Calculated properties

We ran DFT-r2SCAN on 4H-ZnSe and found that its formation enthalpy is -0.8 eV atom⁻¹. In the lab, ZnSe (F-43m) shows a formation enthalpy of -163.2 kJ/mol (298 K).
We ran DFT-r2SCAN on LaHfPd2 (P4/mmm) and found that its lanthanum 5d density of states at the Fermi energy per eV per lanthanum atom is 1.04, its lanthanum 4f density of states at the Fermi energy per eV per lanthanum atom is 0.12, its hafnium 5d density of states at the Fermi energy per eV per hafnium atom is 0.79 and its palladium 4d density of states at the Fermi energy per eV per palladium atom is 0.17.
When Ag10Ge4O13 (P-1) is calculated with DFT-r2SCAN, the avg. Bader charge (Ag) is 0.61 e, the avg. Bader charge (Ge) is 2.42 e and the avg. Bader charge (O) is -1.22 e.
When CsGdS2 (P63/mmc) is calculated with r2SCAN+rVV10 shifted to the HSE06 gap, the no(589 nm) is 2.33 and the n (E ∥ c, λ = 589 nm) is 2.25.
We ran DFT-r2SCAN on Ti3O5(SeO3) (P1) and found that its stiffness coefficient c11 is 108 GPa, its stiffness coefficient c12 is 80.4 GPa, its stiffness coefficient c13 is 41.9 GPa, its stiffness coefficient c22 is 213 GPa, its stiffness coefficient c23 is 62.3 GPa and its stiffness coefficient c33 is 148 GPa.
When YScMg (Cmcm) is calculated with DFT-r2SCAN, the imaginary dielectric function ε2 (interband only) at 0.5 eV is 44, the imaginary dielectric function ε2 (interband only) at 0.75 eV is 37, the imaginary dielectric function ε2 (interband only) at 1 eV is 30, the imaginary dielectric function ε2 (interband only) at 1.25 eV is 24, the imaginary dielectric function ε2 (interband only) at 1.5 eV is 23 and the imaginary dielectric function ε2 (interband only) at 2 eV is 21.
We ran DFT-r2SCAN on Y4MgZn5 (P4/mmm) and found that its avg. Bader charge (Y) is 1.46 e, its avg. Bader charge (Mg) is 1.49 e and its avg. Bader charge (Zn) is -1.47 e.
When Sn-119 Moessbauer spectrometry of Ba2CuSnS5 (Cmc21) is calculated with r2SCAN+rVV10, the isomeric shift of Sn referred to CaSnO3 or SnO2 is 1.28 mm/s, the nuclear quadrupole splitting of Sn is 1.02 mm/s, the electric field gradient Vzz at Sn is -12.1 ×10²¹ V/m² and the Sn-site field-gradient asymmetry parameter is 0.26.
When Ca2Co3Rh2B4 (Fmmm) is calculated with DFT-r2SCAN, the average Bader volume per Ca atom is 12.0 Å^3, the average Bader volume per Co atom is 12.3 Å^3, the average Bader volume per Rh atom is 16.1 Å^3 and the average Bader volume per B atom is 9.7 Å^3.
We ran DFT-r2SCAN on SrPtIn4 (Pmma) and found that its reflectance at 450 nm is 66 %, its reflectance at 550 nm is 67 %, its reflectance at 633 nm is 67 % and its reflectance at 650 nm is 67 %.
We ran DFT-r2SCAN on Ag6Au2Al (C2/m) and found that its g(EF) is 0.26 per eV per atom.
We ran DFT-r2SCAN on TbPd2Ge (Pnma) and found that its imaginary dielectric function ε2 (interband only) at 0.5 eV is 46, its imaginary dielectric function ε2 (interband only) at 0.75 eV is 36, its imaginary dielectric function ε2 (interband only) at 1 eV is 28, its imaginary dielectric function ε2 (interband only) at 1.25 eV is 27, its imaginary dielectric function ε2 (interband only) at 1.5 eV is 26 and its imaginary dielectric function ε2 (interband only) at 2 eV is 23.
When Sr3Pd4In7 (C2/m) is calculated with DFT-r2SCAN, the 4d-projected electron count per Pd site in the occupied bands is 9.4, the mean energy of the filled palladium 4d states measured from the Fermi level is -2.97 eV, the 5s-projected electron count per In site in the occupied bands is 1.2, the mean energy of the filled indium 5s states measured from the Fermi level is -5.49 eV, the 5p-projected electron count per In site in the occupied bands is 2.2 and the mean energy of the filled indium 5p states measured from the Fermi level is -2.59 eV.
We ran r2SCAN+rVV10 on Ge7F16 (Cc) and found that its in-plane effective electron mass m*e,∥ is 2.0 m_e, its electron effective mass mn* (density of states) is 4.4 m_e, its CB effective density of states at 300 K is 2.3e+20 cm^-3, its ΔE to next CB is 0.04 eV, its mh* is 8.4 m_e and its in-plane hole effective mass is 6.3 m_e.
When Na3FeO3 (P21/c) is calculated with DFT-HSE06, the largest absolute integrated magnetization in any Fe atomic sphere is 3.72 Bohr magnetons and the largest absolute integrated magnetization in any O atomic sphere is 0.21 Bohr magnetons.
We ran DFT-r2SCAN on Hf6CrBi2 (P-62m) and found that its electric field gradient Vzz at Cr is 3.86 ×10²¹ V/m², its Cr-site field-gradient asymmetry parameter is 0.00, its size of the Cr NMR quadrupolar coupling CQ is 14.0 MHz, its highest-frequency Cr NQR line is 7.00 MHz, its electric field gradient Vzz at Bi is -0.82 ×10²¹ V/m² and its Bi-site field-gradient asymmetry parameter is 0.00.
When ThNi4Cd (F-43m) is calculated with DFT-r2SCAN, the absorption cross section per unit volume of a small sphere in water from 400 to 700 nm is 15 μm²/μm³ and the absorption cross section per unit volume of a small sphere in water from 700 to 1350 nm is 4.4 μm²/μm³.
We ran DFT-r2SCAN on BiScNbO6 (P42nm) and found that its reflectance at 450 nm is 18 %, its reflectance at 550 nm is 20 %, its reflectance at 633 nm is 23 % and its reflectance at 650 nm is 22 %.
We ran DFT-r2SCAN on Ta2MoIr (P4/mmm) and found that its size of the Mo NMR quadrupolar coupling CQ is 3.27 MHz and its highest-frequency Mo NQR line is 0.980 MHz.
When Fe2Pd (Fd-3m) is calculated with DFT-r2SCAN, the iron 3d density of states at the Fermi energy per eV per iron atom is 0.48 and the palladium 4d density of states at the Fermi energy per eV per palladium atom is 0.21.
When TlAgZrF6 (P312) is calculated with DFT-r2SCAN, the NN Zr–F separation is 2.02 Å, the NN Ag–F separation is 2.47 Å and the NN Tl–F separation is 2.80 Å.
We ran r2SCAN shifted to the HSE06 gap on BaInOsO6 (P312) and found that its no(589 nm) is 2.03 and its n (E ∥ c, λ = 589 nm) is 2.43.
When Ta4Ni9Cu3 (Pmm2) is calculated with DFT-r2SCAN, the NN Ni–Cu separation is 2.47 Å, the closest Ni–Ni contact distance is 2.51 Å and the NN Ta–Ni separation is 2.52 Å.
We ran r2SCAN+rVV10 on Cs2KSbCl6 (P21/c) and found that its calculated bandgap is 3.7 eV.
We ran DFT-r2SCAN on Y2MgSn (P4/mmm) and found that its magnitude of the Y spin magnetic moment with spin-orbit coupling is 0.27 Bohr magnetons.
We ran r2SCAN+rVV10 on SrTa4S8 (P-1) and found that its 5d-projected electron count per Ta site in the occupied bands is 3.9, its 3p-projected electron count per S site in the occupied bands is 4.5 and its mean energy of the filled sulfur 3p states measured from the Fermi level is -3.84 eV.
We ran r2SCAN+U on beta-AgCuPO4 and found that its electric field gradient Vzz at Ag is 6.92 ×10²¹ V/m², its Ag-site field-gradient asymmetry parameter is 0.71, its electric field gradient Vzz at Cu is 20.1 ×10²¹ V/m², its Cu-site field-gradient asymmetry parameter is 0.49, its size of the Cu NMR quadrupolar coupling CQ is 107 MHz and its highest-frequency Cu NQR line is 55.7 MHz.
When FeRh4Zn2In (P4/mmm) is calculated with DFT-r2SCAN, the imaginary dielectric function ε2 (interband only) at 3 eV is 14 and the imaginary dielectric function ε2 (interband only) at 5 eV is 6.1.
We ran r2SCAN+U on YMnF5 (C2/c) and found that its calculated minimum direct band gap is 4.44 eV.
When Fr3WH7 (Fmm2) is calculated with DFT-r2SCAN, the avg. Bader charge (Fr) is 0.80 e, the avg. Bader charge (W) is 1.45 e and the avg. Bader charge (H) is -0.55 e.
We ran DFT-r2SCAN on La4InC (Cmcm) and found that its NN La–C separation is 2.46 Å and its NN La–In separation is 3.55 Å.
When K3LiCd2F9 (P-3m1) is calculated with DFT-HSE06, the calculated energy gap for one spin direction is 6.85 eV.